First-principles data

We ran DFT-r2SCAN on Rb3BeF5 in I4/mcm and found that its mean Bader basin volume (Rb) is 24.5 Å³, its mean Bader basin volume (Be) is 1.3 Å³ and its mean Bader basin volume (F) is 16.1 Å³.